DFT results

Formula  Symmetry  Case  Method  Remark  Defect formation energy at mid-gap [eV]  Favored charge state for the Fermi level at the gap center [e]
HfO2  Pca21  interstitial Fe, with the pure elements as reservoirs  r2SCAN with HSE06 band edges  a lower state may be missing; not checked against measurements  3.65  2